HCHO adsorbed on Si-terminated C49-TiSi2(021) (axes a < c < b) by rev-vdW-DF2 (remark: the surface itself rearranges) → ΔE_ZPE upon adsorption 0.11 eV, net Bader charge of the adsorbate -1.20 e, work function change upon adsorption at one adsorbate per 1.36 nm² -0.24 eV, highest adsorbate normal-mode frequency (harmonic approximation) 2987 cm^-1
isolated Sn atom on a suspended pristine GaS monolayer by HSE06+rVV10 on r²SCAN+rVV10 geometries (remark: not checked against measurements; assumes that the spin changes freely) → trans-sheet penetration energy barrier measured from the as-landed position 1.95 eV